## monoclinic LaNi2In2 [C2/m]
r2SCAN results
lightness in the CIE L*a*b* color space: 76
a* (CIELAB colour): 0.00
color parameter b*: 2
CIELAB chroma C*: 2

## tetragonal ZrRhIrIn [I-4m2]
r2SCAN results
lightness in the CIE L*a*b* color space: 76
a* (CIELAB colour): -1
color parameter b*: 2
CIELAB chroma C*: 2

## hexagonal La10Bi3Te3 [P-62m]
r2SCAN+rVV10 results
lightness in the CIE L*a*b* color space: 63
a* (CIELAB colour): 10
color parameter b*: -3
CIELAB chroma C*: 11

## hexagonal Hf4InAsN2 [P-6m2]
r2SCAN results
lightness in the CIE L*a*b* color space: 77
a* (CIELAB colour): 0.00
color parameter b*: 1
CIELAB chroma C*: 1

## hexagonal ZrBeGe [P6_3/mmc]
r2SCAN results
lightness in the CIE L*a*b* color space: 76
a* (CIELAB colour): 0.00
color parameter b*: 4
CIELAB chroma C*: 4

## tetragonal CaRhGaGe2 [I-4m2]
r2SCAN results
lightness in the CIE L*a*b* color space: 76
a* (CIELAB colour): 1
color parameter b*: -1
CIELAB chroma C*: 1

## monoclinic Ca2Ga2Ge [C2/m]
r2SCAN results
lightness in the CIE L*a*b* color space: 79
a* (CIELAB colour): -2
color parameter b*: 0.00
CIELAB chroma C*: 2

## tetragonal Y4NiB14 [P4/mnc]
r2SCAN results
lightness in the CIE L*a*b* color space: 72
a* (CIELAB colour): -1
color parameter b*: 11
CIELAB chroma C*: 11